DFT results

r2SCAN meta-GGA predicts that IrSi (iridium monosilicide) (P63mc, #186) (remark: doubtful: it includes the strain energy of another functional's geometry) has an energy per atom referenced to the Pnma structure of 567.2 meV atom⁻¹.